With transition-state theory on r2SCAN+rVV10, we obtain for an isolated C adatom on the bare GaN(10$\bar{1}$0) surface (remark: this method missed its lab check on barriers; the adatom is metastable, as it's lower once it enters or rearranges the surface) a surface-diffusion hop rate per path, second-lowest-barrier direction, 25 °C of 6.5e-37 s⁻¹, a surface-diffusion hop rate per path, second-lowest-barrier direction, 100 °C of 4.5e-27 s⁻¹, a surface-diffusion hop rate per path, second-lowest-barrier direction, 250 °C of 7.6e-16 s⁻¹ and a surface-diffusion hop rate per path, second-lowest-barrier direction, 400 °C of 1.3e-09 s⁻¹.
With transition-state theory on PBEsol with r2SCAN+rVV10's prefactor, we obtain for a Rh monomer on Cu(110) (remark: the same calculation in r2SCAN+rVV10 missed its lab check on barriers) a surface-diffusion hop rate per path, second-lowest-barrier direction, 25 °C of 4.5e-25 s⁻¹, a surface-diffusion hop rate per path, second-lowest-barrier direction, 100 °C of 1.2e-17 s⁻¹, a surface-diffusion hop rate per path, second-lowest-barrier direction, 250 °C of 3.4e-09 s⁻¹ and a surface-diffusion hop rate per path, second-lowest-barrier direction, 400 °C of 0.00016 s⁻¹.